Calculated properties

rearranged amorphous SiO2 with free OH, then modified by adding 0.7 HCl per nm², recoil ejection of Cl from the surface, Cl recoil perpendicular to and away from the surface, site 0.33 Å below the outermost atom, 1 Cl–Si surface bond, cell area 1.45 nm², 0 K
functional: r²SCAN molecular dynamics
remark: not checked against measurements; a learned potential made the glass
estimated outward kinetic energy of the ejected Cl atom after a recoil of 6.906 eV: 0.35 eV
estimated outward kinetic energy of the ejected Cl atom after a recoil of 7.35 eV: 0.84 eV

a-HfO2 with OH at 6.7 per nm², then chlorine-substituted (Cl for OH, 5.0 per nm²), recoil ejection of Cl from the surface, primary knock-on atom Cl, 2.01 Å deeper than the outermost atom, 3 Cl–Hf bonds to the slab, directed along the normal toward vacuum, 1.19 nm² cell, 0 K
functional: r²SCAN molecular dynamics
remark: not checked against measurements; a learned potential made the glass
estimated outward kinetic energy of the ejected Cl atom after a recoil of 8.2 eV: 0.95 eV